DFT (LDA) run on CsPbBr₃ (Amm2) (remark: doubtful) finished: total energy with respect to the I4/mcm structure = 2.75 meV/atom
DFT-PBEsol run on rhombohedral LaAlO3 (R-3c) (remark: doubtful: it includes the strain energy of another functional's geometry) finished: total energy with respect to the I4/mcm structure = -0.17 meV/atom
MACE-MPA-0 (machine-learned potential) run on orthorhombic perovskite MgTiO₃ (Pnma) finished: total energy with respect to the I4/mcm structure = -178.6 meV/atom
revTPSS run on CsCl-type InSe (remark: doubtful: it includes the strain energy of another functional's geometry) finished: total energy with respect to the I4/mcm structure = 180.9 meV/atom
DFT-PBEsol run on YAlO₃ (R3̄c) finished: total energy with respect to the I4/mcm structure = -19.19 meV/atom